When Al2 Cu1 Ta1 [P4/mmm, No. 123] is calculated with LDA, the average DOS within approximately ±0.4 eV of the Fermi level is 0.270 states/eV per atom.
When Y3Au2Ga [P4/mmm] is calculated with r2SCAN+SOC, the average DOS within approximately ±0.4 eV of the Fermi level is 0.537 states/eV per atom.
We ran PBEsol+D3(BJ) on Te substituting for As in SrCaCu2As2 [P-3m1] (1 in 8) (remark: doubtful: it includes the strain energy of another functional's geometry) and found that its substitution energy is 0.7 eV.
When a sheet of S8 Se2 Ta1 W4 [Cm, No. 8] (1L) is calculated with r2SCAN+D3(BJ)-ATM, the energy of cleavage is 0.3 J/m^2.
We ran GGA-PBEsol on Pt5Al [P4/mmm] (remark: without LO-TO splitting) and found that its ω<sub>max</sub>(Γ) is 350 1/cm.
We ran HSE12s on a (010) slab of Ba1 Sn2 Te3 [P-1, No. 2] (film thickness 20.9 Å) and found that its conduction band minimum below the vacuum level is 4.6 eV.
We ran r2SCAN+rVV10 on Nb1 Te4 W1 [Cm, No. 8] (remark: doubtful: it includes the strain energy of another functional's geometry) and found that its formation energy from the elements is -0.3 eV atom⁻¹.
When a (010) slab of Ca2 O6 Pb1 Sn1 [P2<sub>1</sub>/c, No. 14] (film thickness 5.8 Å) is calculated with GGA-PBEsol, the E<sub>vac</sub> − E<sub>VBM</sub> is 5.8 eV.
When a neutral Zn vacancy (next to 3 Se and 1 Te) in Zn5Se2Te3 [Imm2] (30-atom cell, from the pure elements) is calculated with r²SCAN (remark: doubtful), the formation energy is 2.9 eV.
When Si substituting for P (site 1 of 2) in Ga3Al2P2As3 [Cm] (1 in 6) is calculated with HSE, the computed width of the largest electronic gap close to E<sub>F</sub> is 1.859 eV and the computed E<sub>LUMO</sub> − E<sub>HOMO</sub> is 0.000 eV.
We ran SOGGA on cobalt-site platinum (PtCo) in Al2 Co2 Cu1 [R-3m, No. 166] (1 out of 14) (remark: doubtful: it includes the strain energy of another functional's geometry) and found that its substitution energy is -1.1 eV.
We ran r2SCAN-L on N3 Ti2 V1 [P2<sub>1</sub>/m, No. 11] and found that its average DOS within approximately ±0.4 eV of the Fermi level is 0.524 states/eV per atom.
When Co2 Ni1 Se4 [C2/m, No. 12] is calculated with GGA-PBEsol, the average volume per atom is 16 Å^3/atom.
We ran LDA on Rh substituting for Si in B20 NiSi [P213] (1 in 16) (remark: doubtful: it includes the strain energy of another functional's geometry) and found that its substitution energy is -1.7 eV.
We ran r²SCAN on Y3Pt2Ni [P4/mmm] and found that its average DOS within approximately ±0.4 eV of the Fermi level is 0.551 states/eV per atom.
We ran LDA on the (110) surface of TaCo2Ga [Fm-3m] (8.3 Å film) and found that its average DOS within approximately ±0.2 eV of the Fermi level is 0.903 states/eV per atom and its largest single-site spin moment (m<sub>max</sub>) is 0.000 Bohr magnetons.
We ran r²SCAN on a neutral vacancy on the zinc sublattice (VZn) in Ba1 Rh2 Zn1 [R3m, No. 160] (32 atoms per supercell, pure elements as reference) and found that its formation energy is 1.9 eV.
When a (100) slab of Fe1 Hf1 P1 [Pnma, No. 62] (film thickness 15.5 Å) is calculated with HSE, the work function Φ is 4.8 eV.
When AuZn5 [P21/m] is calculated with HSE (remark: doubtful: it includes the strain energy of another functional's geometry), the formation energy from the elements is -0.1 eV atom⁻¹.
When La2 O1 Se2 [Cmcm, No. 63] is calculated with LDA, the formation energy from the elements is -2.5 eV atom⁻¹.
When a neutral vacancy on the arsenic sublattice (VAs) (site 3 of 4) in ordered Ga<sub>2.5</sub>Al<sub>0.5</sub>NAs<sub>2</sub> [P3m1, No. 156] (48 atoms per supercell, pure elements as reference) is calculated with GGA-PBEsol, the formation energy is 2.2 eV.
We ran r2SCAN+rVV10 on a neutral actinium interstitial (Ac<sub>i</sub>) in Ac1 Mn1 O1 Te2 [C2/m, No. 12] (30 atoms per supercell, pure elements as reference) (remark: not the ground state; doubtful: it includes the strain energy of another functional's geometry) and found that its formation energy is -0.2 eV.
When Bi3 P1 Sn2 Zn2 [C2, No. 5] is calculated with LDA, the computed VBM–CBM gap is 0.0 eV.
When B12 Ba1 Y1 [Fm-3m, No. 225] is calculated with r²SCAN, the unit-cell parameter a is 8.347 Å.
When TiCo5 [Cmmm] is calculated with MEAM (force field) (remark: doubtful: it relaxed to a cell whose proportions differ from the given one's by over 8%; without LO-TO splitting), the ω<sub>max</sub>(Γ) is 292 1/cm.
When Al1 Co3 [Fm-3m, No. 225] is calculated with HISS (remark: doubtful: the cells may be in different spin or electronic states, so their differences needn't come from the stated change), the average DOS within approximately ±0.2 eV of the Fermi level is 0.301 states/eV per atom, the spin polarisation near the Fermi level is -26.51 % and the largest single-site spin moment (m<sub>max</sub>) is 2.126 Bohr magnetons.
When a (110) slab of Mg1 Pd1 Zn1 Zr1 [F-43m, No. 216] (film thickness 4.6 Å) is calculated with r2SCAN+SOC, the average DOS within approximately ±0.2 eV of the Fermi level is 0.603 states/eV per atom.
We ran r²SCAN on a (001) slab of rock-salt KBr (film thickness 19.7 Å) and found that its surface formation energy is 0.1 J/m^2.
When Na2 Ni1 Se2 [Cmc2<sub>1</sub>, No. 36] is calculated with MACE-MPA-0 (machine-learned potential), the bulk modulus K is 32 GPa.
When a sheet of Nb3 Se2 is calculated with HSEsol, the work function Φ is 4.1 eV.
We ran LDA on chromium-site tantalum (TaCr) in rock-salt CrN (1 out of 16) (remark: not the ground state) and found that its average DOS within approximately ±0.4 eV of the Fermi level is 1.072 states/eV per atom, its spin polarisation near the Fermi level is 35.70 % and its largest single-site spin moment (m<sub>max</sub>) is 1.581 Bohr magnetons.
When antimony-site tellurium (TeSb) (site 3 of 4) in Ga1 In5 Sb6 [Pmm2, No. 25] (1 out of 12) is calculated with HSE, the computed E<sub>LUMO</sub> − E<sub>HOMO</sub> is 0.000 eV.